Within rev-vdW-DF2, AlFI adsorbed on the Al/Rh-terminated RhAl(110) surface (remark: a pose with a barely broken bond is lower; some starts fell apart, so it may be short-lived) is found to have a shortest interfacial Al–Rh bond, adsorbate Al to surface Rh of 2.34 Å, a shortest interfacial I–Rh bond, adsorbate I to surface Rh of 2.81 Å, an Al-F bond length of the adsorbed species of 1.66 Å and an Al-I bond length of the adsorbed species of 2.67 Å.